Calculated properties

AlC2P in I-42d
functional: r²SCAN
V/N: 10.5 Å³ per atom

barium orthotellurate in Cc
functional: r²SCAN
V/N: 16.6 Å³ per atom

CdZnSb3As in P21/c, (210) surface
functional: r²SCAN
surface formation energy: 0.38 J/m^2

HgZn3Se4 in Pmn21, (110) surface
functional: r²SCAN+rVV10
surface formation energy: 0.43 J/m^2

wulfenite (lead molybdate), temperature: 900, bands: hse06, carriers: electrons, doping: 19
functional: perturbation theory (r²SCAN)
optical dielectric constant (AMSET input): 4.9

MgBe3GeN4 in P3m1
functional: r²SCAN
ε∞: 4.94
wavenumber of the lowest optical phonon at the Γ point: 150 cm^-1
highest phonon frequency at Γ with the non-analytical term correction: 1007 cm^-1

Li3YP2 in P-3m1
functional: TASK
calculated energy difference ΔEg between the smallest direct and fundamental band gaps in TASK: 1.02 eV

Be3InPS3 in R3m
functional: r²SCAN+rVV10
shear modulus μ: 49 GPa
Young's modulus E: 123 GPa

AgTe2 in Pa-3
functional: r²SCAN+rVV10
formation energy per atom: -0.03 eV atom⁻¹

SrAgTeF in P4/nmm
functional: harmonic phonons in HSE06 (as a correction to r²SCAN's)
per-axis RMS thermal displacement of Te atoms at 298 K from HSE06: 0.108 angstrom
mean vibration frequency ⟨ω⟩ of tellurium atoms at the HSE06 level: 98 cm^-1

Nb4MoBe2Si in I4/mcm
functional: r²SCAN
compression modulus: 195 GPa

MgBe2Ta6O11 in P-3m1
functional: r²SCAN
formation energy per atom: -2.58 eV atom⁻¹

rock-salt zirconium nitride in Fm-3m
functional: r²SCAN
shear modulus μ: 157 GPa
Young's modulus E: 392 GPa
experimental value: shear modulus = 153 GPa (rock salt, average shear modulus), Young's modulus = 510 GPa (fcc)

CsBC5 in P-6m2
functional: G0W0 with spin-orbit coupling
calculated energy gap: 0.68 eV

PdPtS2 in P42/m
functional: HSE06
formation energy per atom: -0.55 eV atom⁻¹

Sc2WB6 in P6/mmm, (21-31) slab
functional: r²SCAN
surface formation energy: 2.91 J/m^2

AgPtRhO4 in P2/m, temperature: 300
functional: HSE06
phonon thermal conductivity in the direction of highest conductivity at 300 K from HSE06 Boltzmann transport calculations: 87.48 W/(m K)
average lattice thermal conductivity without isotope scattering at 300 K from the Boltzmann transport equation using HSE06: 57.54 W/(m K)
fractional four-phonon scattering rate Γ4/Γ_tot of heat-carrying phonons at 300 K from the HSE06 Boltzmann transport equation (BTE): 17.0 %
mean free path above which phonons carry half of the heat at 300 K (Boltzmann transport, HSE06): 124.5 nm
lattice thermal conductivity along the a axis at 300 K from the Boltzmann transport equation with HSE06: 61.76 W/(m K)
lattice thermal conductivity κb at 300 K from HSE06 BTE calculations: 87.48 W/(m K)

TcRuSi in I4mm, spin-orbit: if heavy
functional: r²SCAN with the coupling to phonons
Sommerfeld coefficient γ (r2SCAN, SOC-corrected where applicable): 7.79 mJ/(mol K²)

Zn2In3GaO8 in R-3m, temperature: 300, bands: hse06, carriers: electrons, doping: 19
functional: perturbation theory (r²SCAN)
optical dielectric constant (AMSET input): 4.2

Li2BaY2ZrTe5 in P3m1
functional: r²SCAN
V/N: 29.1 Å³ per atom

HgCdTe2 in P213
functional: HSE06
calculated min. direct gap: 0.19 eV

MgCd2P2 in P-3m1
functional: DD-r²SCANH with spin-orbit coupling
offset of the lowest direct gap above the band gap computed with DD-r²SCANH: 0.28 eV

Sc2S3 in Immm
functional: r²SCAN
shear modulus μ: 41 GPa
Young's modulus E: 101 GPa

Ba2Hf7O16 in R-3
functional: Boltzmann equation in r²SCAN
Wigner coherence term as a fraction of the total lattice thermal conductivity at 300 K (r2SCAN, Boltzmann transport): 13.99 %
ratio of maximum to minimum directional lattice thermal conductivity at 300 K from the Boltzmann transport equation with the r2SCAN functional: 1.56
lattice thermal conductivity along the least conductive direction at 300 K (BTE, r2SCAN): 3.93 W/(m K)
mean fractional phonon linewidth ⟨Γ/ω⟩ at T = 300 K from r²SCAN: 2.7 %
average κL (r2SCAN, 300 K): 4.67 W/(m K)